- H_i defect in amorphous In-Ga-Sn oxide, cation ratio In:Ga:Sn = 4:1:1, E_F at the CBM, referenced to ½H₂: DD-PBE0 (remark: a learned potential made the glass; not checked against measurements) inter-sample standard deviation of the defect formation energy at its most stable site, charge +1 0.08 eV, standard deviation σ over samples of the formation energy E_f(q = -1) at each sample's most stable site, with q = -1 limited to hydride geometries 0.19 eV